Computed values

TASK on r²SCAN geometries gives carbon-doped InP (F-43m) with a dopant concentration of 6.1×10²⁰ atoms/cm³ (3.12% of the indium replaced) (periodic array of neutral dopants, at the undoped r2SCAN+rVV10 lattice, site symmetry 3m, no spin-orbit coupling) (remark: not checked against measurements; another form is close in energy, and other methods may prefer it) a CBM weight on C of 7.3 % and a CBM spin splitting (minority − majority) of 0.145 eV.